Computed values

tin niobate (SnNb$_2$O$_6$) (C2/c), (0 0 1) slab, 5.6 Å film
functional: r2SCAN+D3(BJ)
remark: doubtful: the cells may differ in a second way, such as a distortion that only some of them made, so their differences needn't come from the stated change
electron affinity (EA): 3.89 eV

protactinium tetrachloride (PaCl$_4$) (I4$_1$/amd), (0 0 1) slab, 11.2 Å film
functional: HSE
electron affinity (EA): 3.99 eV

(1 0 0)-oriented AlB$_2$P$_2$As surface (C2), 10.3 Å film
functional: HSE
electron affinity (EA): 4.06 eV

Cs2PaF7 (C2/c), (001) surface, 7.0 Å film
functional: r²SCAN
electron affinity (EA): 3.26 eV

Li2CN2 (I4/mmm), (100) surface, 5.5 Å film
functional: LDA
electron affinity (EA): 1.75 eV

lead(II) oxide (PbO) (P2$_1$2$_1$2$_1$), (0 1 0) slab, 8.2 Å film
functional: HSE
electron affinity (EA): 1.89 eV

(0 1 0)-oriented Ga$_2$InAs$_2$Sb surface (Cm), 6.3 Å film
functional: optPBE-vdW
electron affinity (EA): 4.69 eV

(1 1 0)-oriented Ag$_2$BaSiSe$_2$Te$_2$ surface (Fmm2), 7.3 Å film
functional: r²SCAN
electron affinity (EA): 3.44 eV

ordered MoS$_{0.5}$SeTe$_{0.5}$, antimony dopant on a tellurium site in a sheet, 25% Sb
functional: HSE
remark: doubtful
electron affinity (EA): 5.02 eV

WSeTe (Pmmn), nanosheet, 2 layers
functional: rVV10
electron affinity (EA): 3.91 eV

(0 1 0)-oriented RhAsTe surface (P2$_1$/c), 6.2 Å film
functional: GGA-PBEsol
electron affinity (EA): 4.57 eV

TlInF3 (C2/m), (010) surface, 4.4 Å film
functional: GGA-PBEsol
electron affinity (EA): 3.43 eV

(1 0 0)-oriented ordered Cd$_{0.2}$Hg$_{0.8}$S$_{0.2}$Se$_{0.8}$ surface (Imm2), 8.6 Å film
functional: optB88-vdW
electron affinity (EA): 4.78 eV

(1 0 0)-oriented Tl$_3$AgTe$_2$ surface (P2$_1$/c), 9.9 Å film
functional: GGA-PBEsol
electron affinity (EA): 3.71 eV

cesium tantalum oxide (Cs3TaO4) (I-42m, no. 121), (100) slab, 15.3 Å film
functional: r²SCAN
electron affinity (EA): 1.57 eV

(1 0 0)-oriented ordered Cd$_{0.2}$Hg$_{0.8}$Se$_{0.2}$Te$_{0.8}$ surface (Imm2), 9.1 Å film
functional: HISS
electron affinity (EA): 4.23 eV

(1 0 0)-oriented CuCa$_2$F$_8$ surface (C2/m), 8.9 Å film
functional: GGA-PBEsol
electron affinity (EA): 6.84 eV

(11$\bar{2}$0)-oriented PbLaSbO$_6$ surface (P312), 8.2 Å film
functional: GGA-PBEsol
electron affinity (EA): 5.25 eV

(11$\bar{2}$0)-oriented ordered Mg$_{0.4}$Cd$_{0.6}$Se$_{0.2}$Te$_{0.8}$ surface (R3m), 4.5 Å film
functional: LDA
electron affinity (EA): 3.46 eV

(1 1 1)-oriented Cs$_2$PoI$_6$ surface (Fm$\bar{3}$m), 20.3 Å film
functional: r2SCAN+rVV10
electron affinity (EA): 4.19 eV

(1 0 0)-oriented MnCs$_2$F$_2$Cl$_4$ surface (I4/mmm), 6.9 Å film
functional: GGA-PBEsol
electron affinity (EA): 5.03 eV

(1 0 0)-oriented MoNaKO$_2$F$_4$ surface (P4/nmm), 12.0 Å film
functional: HISS
remark: doubtful: the cells may differ in a second way, such as a distortion that only some of them made, so their differences needn't come from the stated change
electron affinity (EA): 3.50 eV

SrCuO6I (P312), (11-20) surface, 5.1 Å film
functional: HSE
electron affinity (EA): 5.09 eV

(1 0 0)-oriented Cd$_2$MgS$_3$ surface (Cmc2$_1$), 6.1 Å film
functional: HSEsol+SOC
electron affinity (EA): 3.51 eV